Compound, Space group, Theory, Number of electrons in occupied 3d states per Sc atom, Centre of gravity of the occupied Sc 3d states with respect to the Fermi energy [eV], Number of electrons in occupied 4d states per Pd atom, Centre of gravity of the occupied Pd 4d states with respect to the Fermi energy [eV]
Pd3Sc, P63/mmc, r2SCAN, 1.7, -2.61, 9.4, -2.76